Computed values

Q: What does DFT (r2SCAN) give for Sr2PtCu3Ga4 [P-4m2]?
A: The average net Bader charge per Sr atom is 1.38 e, the average net Bader charge per Pt atom is -1.20 e, the average net Bader charge per Cu atom is -0.45 e and the average net Bader charge per Ga atom is -0.05 e.

Task: estimate the DFT (r2SCAN) result for Y2Pt3Al4Ge [P-4m2, no. 115].
Answer: interband contribution to ε2 at 3 eV 10 and interband contribution to ε2 at 5 eV 8.7

Q: What does r2SCAN+rVV10 give for K(H2SeO3)(HSeO3) [P21/c, no. 14]?
A: The stiffness matrix element C44 is 13.3 GPa, the stiffness matrix element C55 is 19.5 GPa, the stiffness matrix element C66 is 25.9 GPa, the stiffness matrix element C15 is 2.9 GPa, the stiffness matrix element C25 is 2.3 GPa and the stiffness matrix element C35 is 3.0 GPa.

Q: What does r2SCAN+rVV10 give for SrLa4P5 [Immm, no. 71]?
A: The Sr 4d partial density of states at the Fermi level per eV per Sr atom is 0.23, the La 5d partial density of states at the Fermi level per eV per La atom is 0.16, the La 4f partial density of states at the Fermi level per eV per La atom is 0.13 and the P 3p partial density of states at the Fermi level per eV per P atom is 1.01.

Q: What does r2SCAN shifted to the HSE06 gap give for ScHSe [P-6m2, no. 187]?
A: The calculated blueshift of the absorption onset from the bandgap is 0.01 eV, the direct optical absorption onset E_onset at 10 μm⁻¹ is 2.61 eV, the 589 nm absorption coefficient due to k-conserving transitions is 7.3 per μm and the theoretical maximum power conversion efficiency of a 0.5 μm thick solar cell from direct absorption is 31.6 %.

Q: What does DFT (r2SCAN) give for Pd2CuGe [Cmcm, no. 63]?
A: The modulus of rigidity is 33.6 GPa, the modulus of elasticity is 94.2 GPa, the Poisson's ratio is 0.40, the calculated density is 10.3 g/cm^3, the incompressibility K is 158 GPa and the elastic anisotropy (universal index) is 0.90.

Task: estimate the DFT (r2SCAN) result for lanthanum oxyhydroxide [P21/m, no. 11].
Answer: n(La 5d) per atom summed over filled states 1.1, occupied La 5d band centre relative to the VBM -1.75 eV, n(La 4f) per atom summed over filled states 0.2, occupied La 4f band centre relative to the VBM -0.97 eV, n(O 2p) per atom summed over filled states 4.8 and occupied O 2p band centre relative to the VBM -1.65 eV

Task: estimate the DFT (r2SCAN) result for TiIrZn2 [P21/m, no. 11].
Answer: heat of formation -0.50 eV/atom